Simulation summary

W(110) (clean surface), reaction Hf(NMe2)4 → C8H23HfN4* + H* (by C-H scission; Hf(NMe2)4 = tetrakis(dimethylamido)hafnium) at a full inhibitor layer of methanethiol (bound by MeSH → CH3S* + ½ H2; 8.1 per nm²), at a gas pressure of 10 Pa, in a 1.48 nm² simulation cell by transition-state theory on optB88-vdW//r2SCAN+rVV10 (remark: not checked against measurements; with estimated vibrations) => Arrhenius activation energy of the reaction from the adsorbed state (250 °C) 3.58 eV, log10 of the rate constant of the reaction from the adsorbed state in s⁻¹ (250 °C) -26.0, log10 of the reaction probability per collision (250 °C) -37.1
NH2-terminated α-cristobalite SiO2(101) (4.9 NH2/nm²), reaction N-H* + RuO4 → N-RuO3(OH)*, at a gas pressure of 10 Pa, in a 1.63 nm² simulation cell by transition-state theory on optB88-vdW//r2SCAN+rVV10 (remark: r2SCAN+rVV10 missed its lab check on sticking probabilities; the slab has a lower form; the surface is metastable, as it has a lower form) => Arrhenius activation energy of the reaction from the adsorbed state (250 °C) 1.27 eV, log10 of the rate constant of the reaction from the adsorbed state in s⁻¹ (250 °C) 0.1, log10 of the reverse rate constant in s⁻¹ (250 °C) 9.1, log10 of the forward rate per site in s⁻¹, ignoring the reverse reaction (250 °C) -7.6
amorphous Al2O3 with 7.2 OH per nm², reaction O-H* + GaMe3 → O-GaMe2* + CH4 (GaMe3 = trimethylgallium) at a full inhibitor layer of (dimethylamino)trimethylsilane (bound by SiMe3(NMe2) + H* → SiC3H9* + C2H7N; 2.7 per nm²), 1.11 nm² cell, gas at 10 Pa by transition-state theory on r2SCAN+rVV10 (remark: not checked against measurements; one patch of a glass that a learned potential made; the slab has a lower form; with estimated vibrations) => Arrhenius activation energy of the reaction from the adsorbed state (250 °C) 0.82 eV, log10 of the prefactor of the reaction from the adsorbed state in s⁻¹ (250 °C) 10.0, log10 of the rate constant of the reaction from the adsorbed state in s⁻¹ (250 °C) 2.1, log10 of the reverse rate constant in s⁻¹ (250 °C) -6.2, Arrhenius activation energy of desorption of the gaseous product (250 °C) 0.06 eV, log10 of the prefactor of desorption of the gaseous product in s⁻¹ (250 °C) 12.5
a-Si3N4 with an areal density of 4.3 per nm² for NH2 and 4.3 per nm² for NH, reaction N-H* + SiMe(NMe2)3 → N-SiMe(NMe2)2* + HNMe2 (SiMe(NMe2)3 = tris(dimethylamino)(methyl)silane), at a gas pressure of 10 Pa, in a 1.16 nm² simulation cell by transition-state theory on HSE06-D3(BJ)//r2SCAN+rVV10 (remark: r2SCAN+rVV10 missed its lab check on sticking probabilities; its edge-sharing tetrahedra may be unusually reactive; one patch of a glass that a learned potential made; the slab has a lower form) => Arrhenius activation energy of the reaction from the adsorbed state (250 °C) 1.57 eV, log10 of the rate constant of the reaction from the adsorbed state in s⁻¹ (250 °C) -4.4, log10 of the reverse rate constant in s⁻¹ (250 °C) -8.0, log10 of the reaction probability per collision (250 °C) -15.4